First-principles data

atomic Cl adsorbed on Si-terminated C54-TiSi2(111) precovered with 8.8 Br per nm², 1.36 nm² cell / rev-vdW-DF2 (remark: the surface itself rearranges; an adsorbed state may be short-lived; the layer has a lower arrangement that the search missed; the search may have missed a lower arrangement of the layer; may include a further rebuilding of the surface; the layer is metastable) / net Bader charge on the adsorbate -0.71 e / work function change on adsorption 0.19 eV / highest harmonic wavenumber of the adsorbate 313 cm-1
EtSH adsorbed on α-cristobalite SiO2(101) with 4.9 Si-CH3 per nm², coverage 0.61 per nm², intact / r2SCAN+rVV10 / net Bader charge on the adsorbate 0.01 e / vacuum level shift on adsorption 0.01 eV
Ru(0001) with adsorbed SiH / rev-vdW-DF2 / net Bader charge on the adsorbate 0.44 e / work function change on adsorption (one adsorbate per 1.02 nm²) -0.11 eV / highest harmonic wavenumber of the adsorbate 2090 cm-1
CH2CC on the Al/Rh-terminated (110) surface of RhAl / rev-vdW-DF2 / net Bader charge on the adsorbate -1.11 e / work function change on adsorption (one adsorbate per 1.01 nm²) -0.32 eV / highest harmonic wavenumber of the adsorbate 3095 cm-1